DFT results

formula & space group & case & functional & result \\
\hline
Fe1 Ga5 Ru4 & P4/mmm, No. 123 & - & r2SCAN & magnetization M 0.2 μB/atom \\
Co1 Ni2 & P-3m1, No. 164 & (0001)-oriented surface, 6.0 Å film & WC & surface energy 2.4 J/m² \\
MgGa2 & I4/mmm & - & PBEsol+D3(BJ) & density of states within about 0.2 eV of the Fermi energy 0.381 states/eV per atom; average Fermi velocity 11.54 10⁵ m/s \\
WZnAl2 & I-4m2 & (100) surface, 3.7 Å film & r2SCAN & surface energy 2.3 J/m² \\